First-principles data

[HISS + transition-state theory with a kT/h prefactor] O-vacancy center near the interface of a nitrided SiO₂ gate dielectric on polar-oriented 4H-SiC, 0.4 Å into the amorphous SiO2 from interface 1, the Si face, (0001), of 4H-SiC against nitrided SiO2, total charge 0, reaction: Si-Si + NH3 → Si-NH2 + H-Si (remark: one path at one site in one model; an end point may not be fully relaxed; may include a change elsewhere in the stack; more than one step, with one saddle converged; not checked against measurements): log10 k_r (s⁻¹, ZPE-corrected, T = 125 °C) = -6.0, log10 k_r (s⁻¹, ZPE-corrected, T = 400 °C) = 2.0
[r²SCAN + transition-state theory with a kT/h prefactor] Si dangling bond with three Si back-bonds in the near-interface region of Si(001) covered by SiO₂, 0.7 Å into the Si from interface 2, total charge 0, reaction: Si-H → bare Si + H in a nearby bond (remark: one path at one site in one model; the products have a lower arrangement; the same calculation in HSE06 missed its lab check): log10 k_r (s⁻¹, ZPE-corrected, T = 125 °C) = 10.2, log10 k_r (s⁻¹, ZPE-corrected, T = 400 °C) = 11.6
[r²SCAN+rVV10 + transition-state theory with a kT/h prefactor] a Si dangling bond (backed by three O) near the interface of SiO2 on Si0.5Ge0.5(001) strained to Si, 3.6 Å into the amorphous SiO2 from interface 2, total charge 0, reaction: Si-H + NH3 → Si-NH2 + H2 (remark: one path at one site in one model; the products have a lower arrangement; not checked against measurements): log10 k_r (s⁻¹, ZPE-corrected, T = 125 °C) = -8.3, log10 k_r (s⁻¹, ZPE-corrected, T = 400 °C) = 0.6